We ran r2SCAN meta-GGA on cubic SrY2O4 [Fd-3m] (T = 300 K) and found that its κ_lat is 13 W/m·K, its isotopically pure κph is 13 W/m·K, its phonon thermal conductivity κph in grains of size 100 nm is 6.5 W/m·K, its lattice contribution to the thermal diffusivity is 6.3 mm²/s, its CV per unit volume is 2.06 MJ/(m³ K) and its heat-capacity-weighted anharmonic phonon linewidth as a percentage of frequency is 1.6. In experiments on SrY2O4 (Pnma), the thermal conductivity is 7.6 W/(m K) (polycrystal, 300 K, 98.8% dense, laser flash).
When tetragonal K5AuO2Te [P4/mmm] is calculated with r2SCAN+rVV10, the root-mean-square displacement of tellurium along the c axis at 298 K is 0.131 angstrom and the rms thermal displacement of Te atoms normal to the c axis at 298 K is 0.129 angstrom.
We ran r2SCAN meta-GGA on MnGa2S4 [C2/c] and found that its Mn phonon band center is 131 cm⁻¹, its Ga phonon band center is 181 cm⁻¹ and its S phonon band center is 253 cm⁻¹.
We ran r2SCAN meta-GGA on tetragonal HfTi2Ni4Sb4 [I-42m] and found that its root-mean-square displacement of hafnium along the c axis at 298 K is 0.064 angstrom, its rms thermal displacement of Hf atoms normal to the c axis at 298 K is 0.060 angstrom, its root-mean-square displacement of titanium along the c axis at 298 K is 0.067 angstrom, its rms thermal displacement of Ti atoms normal to the c axis at 298 K is 0.068 angstrom, its root-mean-square displacement of nickel along the c axis at 298 K is 0.070 angstrom and its rms thermal displacement of Ni atoms normal to the c axis at 298 K is 0.070 angstrom.